First-principles data

- TaNb, (010) film, about 14 Å thick ({110} on the underlying cubic axes), with Hf for the outermost Nb: GGA-PBEsol mean NN distance 2.798 Å, height difference Δz between the highest and lowest atoms 11.69 Å, first-neighbor distance from a substitutional site to the film's host atoms 2.837 Å